Simulation summary

Hf3ZrCo4Zn4 in Cm; r2SCAN; calculated band gap: 0.0 eV